[harmonic phonons in HSE06 (as a correction to r2SCAN's)] K3NpO4(OH)2 (space group Pccn, No. 56): average force constant of neptunium (HSE06) = 977 N/m, 1D u_rms (Np, 298 K, HSE06) = 0.095 Å